[r2SCAN ΔSCF on r2SCAN+rVV10 geometries] dried amorphous SiO2 substrate with exposed, strained silicon sites and 1.4 × 10¹⁴ free OH groups per cm², C atom (in C5H13AlO; bonded to H, O and 2 C) of reacted AlMe2(OiPr) (inserted into a surface Si-O bond), coverage 0.69 per nm² (remark: its lab check passed, but had no case like this; one small patch, and a learned potential made the glass; the surface is metastable, as it has a lower form; other products may be lower): core-level C 1s binding energy (from the vacuum level of the adsorbate-free surface, calibrated to one measured line) = 293.21 eV
[PBEsol ΔSCF on r2SCAN+rVV10 geometries] clean Ru(0001), C atom (bonded to 3 H and C; one of 2 alike) of intact adsorbed acetone, coverage 0.99 per nm²: core-level C 1s binding energy (from the Fermi level, calibrated to one measured line) = 284.35 eV
[RPBE ΔSCF on r2SCAN+rVV10 geometries] clean Mo(110), C atom (bonded to H, O and 2 C) of intact adsorbed iPrOH, coverage 0.89 per nm²: core-level C 1s binding energy (from the Fermi level, calibrated to one measured line) = 286.71 eV
[HSE06 ΔSCF on r2SCAN+rVV10 geometries] clean (-111) face of HfO2 in the monoclinic phase, C atom (bonded to O and Mo; one of 5 alike) of intact adsorbed Mo(CO)6, coverage 0.76 per nm² (remark: its lab check passed, but had no case like this): core-level C 1s binding energy (from the vacuum level of the adsorbate-free surface, calibrated to one measured line) = 292.38 eV
[HSE06 ΔSCF on r2SCAN+rVV10 geometries] hydroxylated α-Al2O3(0001), with 15.3 bridging OH per nm², C atom (in C3H9HfO3; bonded to 3 H and O; one of 3 alike) of the adsorbed product of the step O-H* + Hf(OMe)4 → O-Hf(OMe)3* + MeOH, coverage 0.73 per nm² (remark: its lab check passed, but had no case like this; the product may have lower forms): core-level C 1s binding energy (from the vacuum level of the adsorbate-free surface, calibrated to one measured line) = 290.39 eV
[r2SCAN ΔSCF on r2SCAN+rVV10 geometries] Si(100)-p(2×2) (clean, buckled dimers), C atom (bonded to 2 O and C, and to Si of the surface) of intact adsorbed CF3COOH, coverage 0.85 per nm² (remark: at best metastable, as a reacted form is lower): core-level C 1s binding energy (from the vacuum level of the adsorbate-free surface, calibrated to one measured line) = 292.27 eV